[DFT (r2SCAN)] La3Au4Si4 in Immm, orthorhombic: La 5d partial density of states at the Fermi level per eV per La atom = 0.62, La 4f partial density of states at the Fermi level per eV per La atom = 0.065, Au 5d partial density of states at the Fermi level per eV per Au atom = 0.088, Si 3p partial density of states at the Fermi level per eV per Si atom = 0.25
[DFT (r2SCAN)] Ca3Hf2TiAs6 in C2/m, monoclinic: computed band gap with SOC = 0.00 eV
[r²SCAN+rVV10] TiS2Cl2 in C2/m, monoclinic: average volume of titanium atoms by Bader partitioning = 8.7 Å3, average volume of sulfur atoms by Bader partitioning = 23.4 Å3, average volume of chlorine atoms by Bader partitioning = 25.3 Å3
[DFT (r2SCAN)] Mg4RhGa in C2/c, monoclinic: spectral reflectance R(λ) at 450 nm = 66 %, spectral reflectance R(λ) at 550 nm = 71 %, spectral reflectance R(λ) at 633 nm = 72 %, spectral reflectance R(λ) at 650 nm = 72 %
[DFT (r2SCAN)] Ca2LaPtO6 in P21/c: N(E_F) = 0.33 per eV per atom
[DFT (r2SCAN)] Sc6Fe2Ir in Immm, orthorhombic: Bader partial charge averaged over Sc sites = 1.18 e, Bader partial charge averaged over Fe sites = -1.88 e, Bader partial charge averaged over Ir sites = -3.30 e
[DFT (r2SCAN)] ordered LiCdSb0.5P0.5 in R3m, rhombohedral: ΔH_f = -0.49 eV per atom
[DFT (r2SCAN)] Sr2NiSn6 in Amm2: NN Ni–Sn separation = 2.54 Å, Sn–Sn nearest-neighbor distance = 2.85 Å, NN Sr–Sn separation = 3.37 Å
[DFT (r2SCAN)] HfNb2Au in P4mm, tetragonal: bulk modulus B_0 = 161 GPa
[DFT (r2SCAN)] Au3InGa7 in R-3c, rhombohedral: Au 5d partial density of states at the Fermi level per eV per Au atom = 0.075, In 5s partial density of states at the Fermi level per eV per In atom = 0.19, In 5p partial density of states at the Fermi level per eV per In atom = 0.31, Ga 4s partial density of states at the Fermi level per eV per Ga atom = 0.092, Ga 4p partial density of states at the Fermi level per eV per Ga atom = 0.35
[r²SCAN+U+rVV10] KNiScCl6 in P312, trigonal: depth of the other spin channel's band edge below the valence band maximum = 0.25 eV, energy separation between the spin-up and spin-down conduction band minima = 0.62 eV
[DFT (r2SCAN)] La2Si3O9 in C2/m: C46 = 11.9 GPa
[DFT (r2SCAN)] ordered SrMg1.5Zn0.5Sn2 in P-4m2, tetragonal: imaginary part of the dielectric constant due to interband transitions at 0.5 eV = 22, imaginary part of the dielectric constant due to interband transitions at 0.75 eV = 9.6, imaginary part of the dielectric constant due to interband transitions at 1 eV = 7.7, imaginary part of the dielectric constant due to interband transitions at 1.25 eV = 7.2, imaginary part of the dielectric constant due to interband transitions at 1.5 eV = 12, imaginary part of the dielectric constant due to interband transitions at 2 eV = 18
[DFT (r2SCAN)] LaRuSi2 in P21/m, monoclinic: size of the Ru NMR quadrupolar coupling C_Q = 39.1 MHz, highest-frequency Ru NQR line = 11.3 MHz
[r²SCAN+rVV10] C5H2N2O6U in C2/c, monoclinic: valence-band density-of-states effective mass = 17 m0, effective density of states for holes at T = 300 K = 1.7e+21 cm⁻³, E(VB) − E(VB−1) = 0.00 eV
[r²SCAN+U] Li3Ti2V2O8 in C2/m, monoclinic: VB1–VB2 splitting in the spin channel of the VBM = 0.21 eV